PET-MAD-S 1.6+D3(BJ) (machine-learned potential) run on trigonal Sn3Hf2S2Se8 in P3m1, +4.5% biaxial strain parallel to (0001) finished: E_strain = 39.52 meV/atom, average in-plane stress (σxx + σyy)/2 (tensile > 0) = 5.232 GPa
PET-OMAD-S+D3(BJ) (machine-learned potential) run on Cu2HgGeSe2Te2 in Amm2, +3.6% uniaxial strain along [100], other dimensions held finished: E_strain = 8.932 meV/atom, applied uniaxial stress (σ > 0 for tension) = 3.193 GPa
DFT-r2SCAN run on monoclinic SnHgLi2S2Te2 in C2, sheared by +5.4% between the [010] and [001] axes finished: E_strain = 5.173 meV/atom, τ_shear = 1.092 GPa
MACE-MPA-0+D3(BJ) (machine-learned potential) run on Na2TlNbO4 in I-42m, +1% biaxial strain in the (110) plane finished: E_strain = 0.331 meV/atom, average in-plane stress (σxx + σyy)/2 (tensile > 0) = 0.311 GPa
rev-vdW-DF2 run on Ti4PtS10 in C2/m, +3% biaxial strain in the (001) plane, other dimensions held finished: E_strain = 14.75 meV/atom, average in-plane stress (σxx + σyy)/2 (tensile > 0) = 4.187 GPa
PET-OMat-S+D3(BJ) (machine-learned potential) run on triclinic C14H12O8S4 in P-1, +2.4% axial strain in the [100] direction finished: E_strain = 0.153 meV/atom, applied uniaxial stress (σ > 0 for tension) = 0.205 GPa
PET-OMat-S (machine-learned potential) run on cubic Pd7Ge (palladium germanide) in Fm-3m, +2.4% biaxial strain parallel to (001) finished: E_strain = 3.608 meV/atom, average in-plane stress (σxx + σyy)/2 (tensile > 0) = 1.455 GPa
Stillinger-Weber (force field) run on tetragonal Cd2SeTe in P-4m2, +1% axial strain in the [100] direction finished: E_strain = 0.603 meV/atom, applied uniaxial stress (σ > 0 for tension) = 0.630 GPa
PET-OMat-S (machine-learned potential) run on delafossite LaCuO2 in R-3m, +0.8% biaxial strain in the (10-10) plane finished: E_strain = 1.372 meV/atom, average in-plane stress (σxx + σyy)/2 (tensile > 0) = 1.471 GPa
PET-OMAD-S+D3(BJ) (machine-learned potential) run on tetragonal NaMgSb (sodium magnesium antimonide) in P4/nmm, +2% axial strain in the [110] direction finished: E_strain = 1.243 meV/atom, applied uniaxial stress (σ > 0 for tension) = 0.782 GPa
PET-OMAD-S (machine-learned potential) run on CuAlSiTe4 in I-4, -3% biaxial strain in the (001) plane, other dimensions held finished: E_strain = 11.90 meV/atom, average in-plane stress (σxx + σyy)/2 (tensile > 0) = -2.402 GPa
DFT-r2SCAN run on tetragonal BaLa2O2 (barium lanthanum oxide) in I4/mmm, +1% biaxial strain parallel to (110) finished: E_strain = 1.155 meV/atom, average in-plane stress (σxx + σyy)/2 (tensile > 0) = 0.618 GPa
PET-OMAD-S+D3(BJ) (machine-learned potential) run on rhombohedral CS14 in R-3m, -1.5% biaxial strain parallel to (0001) finished: E_strain = 0.928 meV/atom, average in-plane stress (σxx + σyy)/2 (tensile > 0) = -0.461 GPa
DFT (LDA) run on orthorhombic GaSCl in Amm2, +1.5% (001) biaxial strain, out-of-plane dimension fixed (remark: doubtful: it relaxed to a cell whose proportions differ from the given one's by over 8%) finished: E_strain = 2.243 meV/atom, average in-plane stress (σxx + σyy)/2 (tensile > 0) = 1.252 GPa
DFT-r2SCAN run on triclinic Hg4Cd2Se3S3 in P1, +2% (010) biaxial strain, out-of-plane dimension fixed finished: E_strain = 7.581 meV/atom, average in-plane stress (σxx + σyy)/2 (tensile > 0) = 2.214 GPa
SevenNet-l3i5 (machine-learned potential) run on rhombohedral AlYCO in R-3m, [11-20] axis strained by -2.4%, remaining dimensions unchanged finished: E_strain = 7.069 meV/atom, applied uniaxial stress (σ > 0 for tension) = -7.089 GPa
PET-OMat-S (machine-learned potential) run on monoclinic Co-Fe compound CoFe in C2/m, +3% (001) biaxial strain, out-of-plane dimension fixed finished: E_strain = 1.980 meV/atom, average in-plane stress (σxx + σyy)/2 (tensile > 0) = -1.736 GPa
DFT-HSE06 run on hexagonal Ti-Cu-Al compound Ti2CuAl3 in P63/mmc, sheared by +3.6% between the [11-20] and [0001] axes (remark: doubtful) finished: E_strain = 4.989 meV/atom, τ_shear = 2.918 GPa
rigid-ion Morse (force field) run on orthorhombic Ge2SnSiO8 in Pmmm, -2% axial strain in the [001] direction finished: E_strain = 6.197 meV/atom, applied uniaxial stress (σ > 0 for tension) = -10.42 GPa
DFT-HSE06 run on InGa2 in I4/mmm, +3% uniaxial strain along [100] (remark: doubtful: differences from other cells or methods may come from unequal k-meshes, smearings or other settings) finished: E_strain = -1.593 meV/atom, applied uniaxial stress (σ > 0 for tension) = -0.954 GPa
PET-OMat-S (machine-learned potential) run on rhombohedral Sr-Cu compound SrCu in R-3m, +0.75% biaxial strain parallel to (0001) finished: E_strain = 0.676 meV/atom, average in-plane stress (σxx + σyy)/2 (tensile > 0) = 0.465 GPa
EAM (force field) run on orthorhombic Co-Pt-Ni compound Co2Pt2Ni in Imm2, -2.25% biaxial strain parallel to (001) finished: E_strain = 10.60 meV/atom, average in-plane stress (σxx + σyy)/2 (tensile > 0) = -6.028 GPa
rigid-ion Morse (force field) run on α-PbO2-type GeO2 in Pbcn, -1% biaxial strain parallel to (010) finished: E_strain = 3.297 meV/atom, average in-plane stress (σxx + σyy)/2 (tensile > 0) = -5.735 GPa
PET-OMat-S (machine-learned potential) run on cubic Ni-Cu-Sn compound Ni2CuSn in Fm-3m, [110] axis strained by +3%, remaining dimensions unchanged finished: E_strain = 8.112 meV/atom, applied uniaxial stress (σ > 0 for tension) = 6.259 GPa